Calculated properties

Ba2ZnOsO6 [Fm-3m]; r²SCAN; largest atomic magnetic moment 0.89 μB; magnetic polarization J 0.18 T; magnitude of the spin polarization at the Fermi level 100 %; energy of the lowest non-ferromagnetic order relative to the ferromagnetic state 23 meV per magnetic atom